We ran r²SCAN on rhombohedral Cd4HgS3Te2 (R3m, No. 160) (+6.75% shear strain between [11-20] and [1-100]) and found that its lowest Γ-point phonon frequency excluding acoustic modes (imaginary reported as negative) is 19.56 1/cm.

We ran TM on MgYAuGa (F-43m) (+2% uniaxial strain along [110]) (remark: doubtful: the cell may not be fully relaxed) and found that its E_strained − E_unstrained is 2.728 meV per atom and its uniaxial stress (tension positive) is 2.150 GPa.